First-principles data

a-InGaZnO4, Zn atom (neighbours O at 1.95, 1.99, 1.99 and 2.22 Å; nearest metal Ga at 3.03 Å; 2.03 Å from the defect) at an O vacancy (charge +1; the missing O was bonded to 1 In, 1 Ga and 2 Zn; nearest metals Ga at 1.9 Å, Zn at 2.0 Å, In at 2.5 Å, Zn at 2.6 Å and Zn at 3.3 Å) by LAK on r2SCAN geometries (remark: not checked against measurements; a learned potential made the glass; it may ionize in a larger cell; the isotropic part lacks core polarization; this form is never the stable one in HSE06) → isotropic ⁶⁷Zn hyperfine coupling 60.1 MHz, principal ⁶⁷Zn hyperfine value (smallest in size) 55.6 MHz, principal ⁶⁷Zn hyperfine value (middle in size) 56.3 MHz, principal ⁶⁷Zn hyperfine value (largest in size) 68.4 MHz
a-InZnO (In:Zn = 1:3), Zn atom (neighbours O at 1.93, 1.93, 2.00 and 2.00 Å; nearest metal Zn at 2.82 Å; 2.71 Å from the defect) at an O vacancy holding two H (charge +1; as two H on metals; the missing O was bonded to 4 Zn; nearest metals Zn at 1.7 Å, Zn at 2.0 Å, Zn at 2.5 Å, Zn at 3.2 Å and Zn at 3.5 Å) by HSE06 on r2SCAN geometries (remark: a learned potential made the glass; the structure isn't a minimum in HSE06; the isotropic part lacks core polarization; this form is never the stable one in HSE06) → isotropic ⁶⁷Zn hyperfine coupling -9.8 MHz, principal ⁶⁷Zn hyperfine value (smallest in size) -9.4 MHz, principal ⁶⁷Zn hyperfine value (middle in size) -9.5 MHz, principal ⁶⁷Zn hyperfine value (largest in size) -10.6 MHz
a-GaZnO (Ga:Zn = 1:5), Zn atom (neighbours O at 1.96, 2.01 and 2.06 Å; nearest metal Zn at 2.77 Å; 3.25 Å from the defect) with the most spin in its sphere at an O vacancy holding one H (charge 0; as H on metal; the missing O was bonded to 4 Zn; nearest metals Zn at 1.8 Å, Zn at 1.8 Å, Zn at 2.2 Å, Zn at 2.7 Å and Zn at 3.3 Å) by HSE06 on r2SCAN geometries (remark: not checked against measurements; a learned potential made the glass; it may ionize in a larger cell; the isotropic part lacks core polarization; this form is never the stable one in HSE06) → isotropic ⁶⁷Zn hyperfine coupling 409 MHz, principal ⁶⁷Zn hyperfine value (smallest in size) 397 MHz, principal ⁶⁷Zn hyperfine value (middle in size) 399 MHz, principal ⁶⁷Zn hyperfine value (largest in size) 431 MHz
a-GaZnO (Ga:Zn = 1:1), Zn atom (neighbours O at 1.89, 1.95 and 2.01 Å; nearest metal Ga at 2.62 Å; 2.51 Å from the defect) at an O vacancy holding one H (charge 0; as H on metal; the missing O was bonded to 2 Ga and 1 Zn; nearest metals Ga at 1.6 Å, Ga at 1.9 Å, Zn at 2.5 Å, Zn at 3.0 Å and Zn at 3.3 Å) by LAK on r2SCAN geometries (remark: not checked against measurements; a learned potential made the glass; the isotropic part lacks core polarization; this form is never the stable one in HSE06) → isotropic ⁶⁷Zn hyperfine coupling 105 MHz, principal ⁶⁷Zn hyperfine value (smallest in size) 91.0 MHz, principal ⁶⁷Zn hyperfine value (middle in size) 94.0 MHz, principal ⁶⁷Zn hyperfine value (largest in size) 128 MHz
a-In–Ga–Zn–O with cation ratio In:Ga:Zn = 1:3:2, Zn atom (neighbours O at 1.87, 1.91 and 2.07 Å; nearest metal In at 2.93 Å; 2.19 Å from the defect) at an O vacancy (charge +1; the missing O was bonded to 2 In, 1 Ga and 1 Zn; nearest metals In at 2.1 Å, Zn at 2.2 Å, In at 2.4 Å, Ga at 3.0 Å and Zn at 3.1 Å) by LAK on r2SCAN geometries (remark: not checked against measurements; a learned potential made the glass; the isotropic part lacks core polarization; this form is never the stable one in HSE06) → isotropic ⁶⁷Zn hyperfine coupling 175 MHz, principal ⁶⁷Zn hyperfine value (smallest in size) 165 MHz, principal ⁶⁷Zn hyperfine value (middle in size) 168 MHz, principal ⁶⁷Zn hyperfine value (largest in size) 192 MHz
a-GaZnO (Ga:Zn = 1:2), Zn atom (neighbours O at 1.92, 1.97 and 1.98 Å; nearest metal Ga at 2.86 Å; 1.73 Å from the defect) at an O vacancy (charge +1; the missing O was bonded to 2 Ga and 2 Zn; nearest metals Zn at 1.7 Å, Ga at 1.8 Å, Ga at 2.2 Å, Zn at 2.9 Å and Ga at 3.6 Å) by LAK on r2SCAN geometries (remark: not checked against measurements; a learned potential made the glass; the isotropic part lacks core polarization; this form is never the stable one in HSE06) → isotropic ⁶⁷Zn hyperfine coupling 107 MHz, principal ⁶⁷Zn hyperfine value (smallest in size) 96.0 MHz, principal ⁶⁷Zn hyperfine value (middle in size) 101 MHz, principal ⁶⁷Zn hyperfine value (largest in size) 124 MHz
a-InZnO (In:Zn = 1:1), Zn atom (neighbours O at 1.93, 1.93 and 1.93 Å; nearest metal In at 2.95 Å; 1.82 Å from the defect) at an O vacancy (charge +1; the missing O was bonded to 3 In and 1 Zn; nearest metals Zn at 1.8 Å, In at 2.1 Å, In at 2.1 Å, In at 2.9 Å and In at 3.1 Å) by DFT (r2SCAN) (remark: not checked against measurements; a learned potential made the glass; it may ionize in a larger cell; the isotropic part lacks core polarization; this form is never the stable one in HSE06) → isotropic ⁶⁷Zn hyperfine coupling 134 MHz, principal ⁶⁷Zn hyperfine value (smallest in size) 124 MHz, principal ⁶⁷Zn hyperfine value (middle in size) 128 MHz, principal ⁶⁷Zn hyperfine value (largest in size) 151 MHz
a-In–Ga–Zn–O with cation ratio In:Ga:Zn = 1:2:1, Zn atom (neighbours O at 1.92, 1.94, 2.05 and 2.23 Å; nearest metal Zn at 2.90 Å; 2.14 Å from the defect) at an O vacancy (charge +1; the missing O was bonded to 1 In, 1 Ga and 1 Zn; nearest metals Ga at 1.9 Å, In at 2.1 Å, Zn at 2.1 Å, Zn at 3.4 Å and Ga at 3.5 Å) by LAK on r2SCAN geometries (remark: not checked against measurements; a learned potential made the glass; the isotropic part lacks core polarization; this form is never the stable one in HSE06) → isotropic ⁶⁷Zn hyperfine coupling 20.8 MHz, principal ⁶⁷Zn hyperfine value (smallest in size) 18.3 MHz, principal ⁶⁷Zn hyperfine value (middle in size) 19.3 MHz, principal ⁶⁷Zn hyperfine value (largest in size) 24.8 MHz
a-In–Ga–Zn–O with cation ratio In:Ga:Zn = 1:3:6, Zn atom (neighbours O at 1.86, 1.90, 1.92 and 2.28 Å; nearest metal Zn at 2.89 Å; 2.9 Å from the defect) at interstitial H (charge 0; as H on metal; nearest metals Zn at 1.8 Å, Ga at 2.8 Å, Zn at 2.9 Å, Zn at 3.0 Å and Zn at 3.2 Å) by HSE06 on r2SCAN geometries (remark: a learned potential made the glass; the structure isn't a minimum in HSE06; the isotropic part lacks core polarization; this form is never the stable one in HSE06) → isotropic ⁶⁷Zn hyperfine coupling -4.9 MHz, principal ⁶⁷Zn hyperfine value (smallest in size) -4.7 MHz, principal ⁶⁷Zn hyperfine value (middle in size) -4.8 MHz, principal ⁶⁷Zn hyperfine value (largest in size) -5.0 MHz
a-InZnO (In:Zn = 1:2), Zn atom (neighbours O at 1.90, 1.91, 1.99 and 2.06 Å; nearest metal Zn at 2.87 Å; 4.37 Å from the defect) at an O vacancy (charge +1; the missing O was bonded to 1 In and 2 Zn; nearest metals Zn at 1.9 Å, In at 2.0 Å, Zn at 2.9 Å, Zn at 3.3 Å and Zn at 3.4 Å) by DFT (r2SCAN) (remark: not checked against measurements; a learned potential made the glass; it may ionize in a larger cell; the isotropic part lacks core polarization; this form is never the stable one in HSE06) → isotropic ⁶⁷Zn hyperfine coupling 13.2 MHz, principal ⁶⁷Zn hyperfine value (smallest in size) 12.0 MHz, principal ⁶⁷Zn hyperfine value (middle in size) 12.4 MHz, principal ⁶⁷Zn hyperfine value (largest in size) 15.2 MHz
a-In–Ga–Zn–O with cation ratio In:Ga:Zn = 1:1:4, Zn atom (neighbours O at 1.96, 1.97, 1.97 and 1.98 Å; H at 2.09 Å; nearest metal Zn at 2.96 Å; 2.09 Å from the defect) at interstitial H (charge 0; as H on metal; nearest metals Zn at 1.8 Å, Zn at 2.1 Å, Ga at 2.4 Å, Zn at 2.4 Å and Zn at 2.9 Å) by LAK on r2SCAN geometries (remark: a learned potential made the glass; the isotropic part lacks core polarization; this form is never the stable one in HSE06) → isotropic ⁶⁷Zn hyperfine coupling -17.2 MHz, principal ⁶⁷Zn hyperfine value (smallest in size) -12.4 MHz, principal ⁶⁷Zn hyperfine value (middle in size) -19.3 MHz, principal ⁶⁷Zn hyperfine value (largest in size) -19.9 MHz
a-In–Ga–Zn–O with cation ratio In:Ga:Zn = 5:1:3, Zn atom (neighbours O at 1.89, 1.90 and 1.91 Å; nearest metal In at 3.15 Å; 2.27 Å from the defect) at an O vacancy (charge +1; the missing O was bonded to 2 In, 1 Ga and 1 Zn; nearest metals In at 2.1 Å, Zn at 2.3 Å, In at 2.6 Å, In at 3.2 Å and Ga at 3.2 Å) by LAK on r2SCAN geometries (remark: not checked against measurements; a learned potential made the glass; it may ionize in a larger cell; the isotropic part lacks core polarization; this form is never the stable one in HSE06) → isotropic ⁶⁷Zn hyperfine coupling 16.2 MHz, principal ⁶⁷Zn hyperfine value (smallest in size) 12.0 MHz, principal ⁶⁷Zn hyperfine value (middle in size) 12.8 MHz, principal ⁶⁷Zn hyperfine value (largest in size) 23.8 MHz
a-In–Ga–Zn–O with cation ratio In:Ga:Zn = 2:1:2, Zn atom (neighbours O at 1.98, 2.01, 2.06 and 2.11 Å; nearest metal In at 2.97 Å; 2.02 Å from the defect) at an O vacancy (charge +1; the missing O was bonded to 2 Ga and 1 Zn; nearest metals Ga at 1.7 Å, Zn at 2.0 Å, Ga at 2.3 Å, Zn at 3.0 Å and In at 3.1 Å) by HSE06 on r2SCAN geometries (remark: not checked against measurements; a learned potential made the glass; it may ionize in a larger cell; the isotropic part lacks core polarization; this form is never the stable one in HSE06) → isotropic ⁶⁷Zn hyperfine coupling 28.0 MHz, principal ⁶⁷Zn hyperfine value (smallest in size) 24.1 MHz, principal ⁶⁷Zn hyperfine value (middle in size) 25.4 MHz, principal ⁶⁷Zn hyperfine value (largest in size) 34.5 MHz